DFT results

Within DFT-HSE06, MgYScIn (F-43m) (remark: without LO-TO splitting) is found to have a highest optical phonon frequency at Γ of 239 1/cm.